Computed values

crystal; symmetry; system; method; remark; result
Co3Rh; R-3m; -; MACE-MPA-0 (machine-learned potential); -; volume 12 Å³/atom
InSc5N6; P2/m; uniaxial strain ε = +2% along [010]; DFT-PBE; -; "E(ε) − E(0) 4.818 meV atom⁻¹; applied uniaxial stress (σ > 0 for tension) 6.630 GPa"
NiPd; R-3m; -; DFT-PBE; -; magnetization M 0.5 μB/atom
In2Fe2CSe; P4mm; +1.6% biaxial strain in the (001) plane, other dimensions held; DFT-PBEsol; -; "DOS near EF (about ±0.2 eV) 0.526 states/eV per atom; E(ε) − E(0) 6.391 meV atom⁻¹; average of the two in-plane principal stresses (tension taken as positive) 3.696 GPa"
Li5AsO; F-43m; -; DFT-PBE; -; volume 16 Å³/atom
Hf2PbBaO6; P4/mmm; -; DFT-r2SCAN; -; me* 0.82 mₑ
NaCl-type LaSb; -; -; DFT-r2SCAN; -; DOS near EF (about ±0.4 eV) 0.120 states/eV per atom
Pd4SiGe3; Pm; -; DFT-PBEsol; -; average nearest-neighbor distance at the 10-coordinate Pd site 2.708 Å
Cu2NBr; C2; -; DFT-PBEsol; doubtful; DOS near EF (about ±0.2 eV) 0.257 states/eV per atom
Pb2ZrTiO6; I4/m; -; DFT-PBE; -; formation enthalpy -2.4 eV atom⁻¹
alpha-Ga2O3; R-3c; +0.8% biaxial strain in the (0001) plane; DFT-PBEsol; -; strain component in the direction normal to (0001) -0.611 %
Pb3SSe2; P-3m1; -; DFT-PBEsol; -; formation enthalpy -0.5 eV atom⁻¹
Heusler SnCuNi2; -; uniaxial strain ε = +1.2% along [111]; WC; -; "DOS near EF (about ±0.2 eV) 0.571 states/eV per atom; mean Fermi speed 5.963 10⁵ m/s"
MoReS4; P-6m2; -; DFT-r2SCAN; -; "DOS near EF (about ±0.2 eV) 0.382 states/eV per atom; spin polarization near the Fermi level 65.69 %; highest spin moment of any atom 0.813 μ_B"
ordered AgI0.75Cl0.25; Pm-3m; -; DFT-PBE; -; softest optical mode frequency at q = 0 (negative if unstable) -43.16 1/cm
AlCuTi2; P4/mmm; +1% (001) biaxial strain; DFT (LDA); -; DOS near EF (about ±0.2 eV) 1.004 states/eV per atom